DFT results

## P_In near the Al$_{2}$O$_{3}$/In-terminated InP(001) interface, 8.6 Å into the InP from interface 2, the lower cation-terminated (001) face of InP against Al2O3, at a site bonded to 4 P
r2SCAN results
remark: one site in one model; shallow levels aren't counted; a stable charge may be missing
stable charge state at the VBM of InP: 2 e
equilibrium charge state with E$_{F}$ at the conduction band edge of InP: 0.00 e